Simulation summary

hydrogenated silicon-rich silicon nitride (SRN, a-SiN:H, H atomic fraction 13%) represented by Si<sub>52</sub>N<sub>56</sub>H<sub>16</sub>, reaction Si-N + H2 → Si-H + H-N of one molecule with one Si-N bond, site-averaged over 3 representative bonds
functional: PBE0-D3(BJ) on r2SCAN+rVV10 geometries
remark: the same calculation in r2SCAN+rVV10 missed its lab check on reaction energies; the glass is a bond-switching model; at some sites the attacked bond doesn't fully break
ΔE<sub>rxn</sub> (vs. free molecule + empty glass, negative = favourable): 0.95 eV

the reaction SiHCl3* → SiHCl2* + Cl* on Si-terminated NiSi2(111)
functional: optB88-vdW//rev-vdW-DF2
remark: not checked against measurements
reaction energy relative to isolated adsorbed species, without coadsorbate interactions: -0.90 eV

diamond cubic silicon (Fd-3m), Sn at a substitutional site adjacent to the Si self-interstitial (Sn<sub>Si</sub>–Si<sub>i</sub>), overall spin moment 0 μB when the defect charge is +2, 1 μB when it is +1
functional: HISS
remark: one charge is never the lowest (negative U)
offset ΔQ of the potential energy curve minima for charge states +2 and +1: 2.77 amu^½ Å
maximum atomic displacement between charge states +2 and +1: 0.46 Å

BAs (F-43m), S on As's site at the coherent twin boundary on (111), a rotation twin, charge +1
functional: r2SCAN (VASP)
remark: not checked against measurements; uncertain by about 0.005 eV from the potential step across the fault
dopant segregation energy at the site closest to the fault plane, taken from the side of the polar fault with the lower dopant energy, negative values meaning segregation is favored: 0.049 eV
minimum segregation energy over sites near the planar fault, for the side of the polar fault on which the defect has the lower energy, negative if bound to the fault: -0.002 eV

W(110) with a terrace Br density of 3.5 per nm², etch step *WBr3 + *Br → WBr4(g) (the W is an adatom, and takes Br from the terrace), surface area of 1.13 nm² per cell
functional: rev-vdW-DF2//r2SCAN+rVV10
remark: not checked against measurements; its electronic state is in doubt; the initial surface has a lower form
reaction energy to the adsorbed product in its lowest form found: 0.40 eV

interstitial H in amorphous InGaZnO4 (cooled at 270 K/ps), 168-atom sample no. 7, Fermi level at the conduction band minimum, against ½H2
functional: DD-PBE0
remark: a learned potential made the glass; not checked against measurements; includes a lasting rearrangement of the glass
energy of formation at the most favourable site as a hydroxyl group with two neighbouring trapped electrons (charge -1): 0.01 eV

reaction Ru(acac)* → Ru(CH3C(O)CHC(CH2)O)* + H* on Ru(10-15), acac: acetylacetonate
functional: rev-vdW-DF2
C-H bond length in the transition state (breaking bond): 1.43 Å
imaginary frequency of the transition state (magnitude, rigid slab): 843 cm-1
net adsorbate charge at the transition state from Bader analysis: -0.79 e
ZPE difference between transition state and initial state: -0.15 eV

clean Cu(111), reaction [C3H6Cl2Si]H* + RuO4 → [C3H6Cl2Si]ORuO2(OH)* at a full inhibitor layer of trichloro(propyl)silane (bound by Si(nPr)Cl3 → SiC3H7Cl2* + Cl*; 2.0 per nm²), A = 1.48 nm² per cell
functional: rev-vdW-DF2//r2SCAN+rVV10
remark: not checked against measurements; an unconfirmed saddle
E<sub>TS</sub> − E(separated reactants): 0.60 eV
activation barrier relative to the adsorbed state: 1.13 eV